Computed values

Formula; Space group; System; Method; Result; measured
Bi4Cd2Sr2Na; C2/m; -; LDA; V/N 29.4 A^3/atom; -
In3Yb2Li; P-6m2; -; r²SCAN; "density 7.64 g/cc; ΔE vs. competing phases 103 meV/atom; E_coh 2.58 eV/atom; D(EF) 0.89 per eV per atom"; -
In3Cs2; I4/mmm; -; HSE; calculated Eg^dir 0.18 eV; -
SrCo2O4; Ama2; -; r2SCAN+U; E_f -1.70 eV/atom; -
Ca4HfN4; P-1; -; GGA-PBE; total magnetic moment per atom 0.00 Bohr magnetons per atom; -
Cd4GeS6; Cc; -; HSEsol; "calculated Eg^dir 2.37 eV; density 4.68 g/cc; ΔE vs. competing phases 6 meV/atom"; band gap = 2.49 eV (single crystal, direct, photocurrent quantum yield spectra), density = 4.67 g/cm³ (monoclinic, calculated from X-ray cell)
ordered AgTe0.5S1.5; Cc; -; DD-r2SCANH with spin-orbit coupling; difference between the lowest direct and fundamental band gaps (E_dir − Eg) in DD-r2SCANH 0.10 eV; -
AgLuOSe; P4/nmm; -; HSE; calculated E_gap 1.87 eV; -
IrK2F6; P-3m1; -; GGA-PBE; total magnetic moment per atom 0.11 Bohr magnetons per atom; -
ZnTe; P6_422; -; HSE; calculated E_gap 1.33 eV; ZnTe (sphalerite, F-43m): band gap = 2.25 eV (at Γ)
Mn7Cs2As4Te2; Fmm2; -; r2SCAN+rVV10; "density 5.18 g/cc; ΔE vs. competing phases 11 meV/atom; E_coh 3.52 eV/atom"; -
Tc3S2Br5; R3; -; r2SCAN+rVV10; E_f -0.60 eV/atom; -
monazite-type CaSO4; P2_1/c; -; G0W0 with the Bethe-Salpeter equation (from r2SCAN); "lowest direct exciton energy (G0W0+BSE) 9.05 eV; calculated exciton binding energy included in the optical gap 0.91 eV"; -
RbMn2PO; I4mm; -; r2SCAN+rVV10; E_f -1.08 eV/atom; -
BiMnBaH; R-3m; -; r²SCAN; r2SCAN saturation magnetization μ_0M_s 0.00 T; -
Zn2AuK3As3; P-62m; -; GGA-PBE; E_f -0.43 eV/atom; -
NaK5S3; Amm2; -; HSEsol; calculated E_gap 3.17 eV; -
MgZrS2; P63/mmc; -; r²SCAN; "density 4.21 g/cc; ΔE vs. competing phases 75 meV/atom; E_coh 5.02 eV/atom"; -
Ni2NaGeO6; C2/m; compare: mixture; GGA-PBEsol; Eg (PBEsol) 0.00 eV; -
CuAlP2Se6; P-31c; -; r2SCAN+rVV10; "density 4.67 g/cc; E_coh 3.48 eV/atom"; -
MoTiAs2; Pmc2_1; -; r²SCAN; V/N 16.7 A^3/atom; -
ordered AuGa0.5Al0.5; P2_1/m; -; r²SCAN; total magnetic moment per atom 0.00 Bohr magnetons per atom; -
AgAuCl2F2; P21/c; -; optB86b-vdW; total magnetic moment per atom 0.00 Bohr magnetons per atom; -
Rb2SrPtO4; P2/c; -; HSE; calculated Eg^dir 2.87 eV; -
KFeVO4; I-4; -; GGA-PBE; "density 2.70 g/cc; ΔE vs. competing phases 30 meV/atom; E_coh 5.36 eV/atom; D(EF) 0.56 per eV per atom"; -
PO2Br; Cc; -; r2SCAN+rVV10; V/N 20.5 A^3/atom; -
MoCl2; P-1; -; r2SCAN+U+rVV10; total magnetic moment per atom 0.00 Bohr magnetons per atom; -
Ti2La3O4N3; I-4m2; -; HSE; calculated E_gap 2.23 eV; -
PdHf6Sb; Fm-3m; -; r²SCAN; E_f -0.31 eV/atom; -
CuKTe2; I-4m2; -; r2SCAN+rVV10; E_f -0.50 eV/atom; -
MnCa3SrO5; R3m; -; r2SCAN+U; E_f -2.94 eV/atom; -
PdEuKO3; C2/m; -; r²SCAN; "density 6.28 g/cc; ΔE vs. competing phases -4 meV/atom; E_coh 4.55 eV/atom"; -